First-principles data

LAK on r²SCAN geometries predicts that an In atom (bonded to 6 O; 2.57 Å from the defect) at interstitial H (charge +1; as a hydroxyl; nearest metals In at 2.3 Å, In at 2.6 Å, In at 2.7 Å, In at 2.7 Å and Ga at 3.0 Å) in indium gallium oxide (amorphous, 2 In per 1 Ga) (remark: such values missed their lab check, which had only other elements; a learned potential made the glass) has a quadrupole coupling C_Q of ¹¹⁵In of 220 MHz.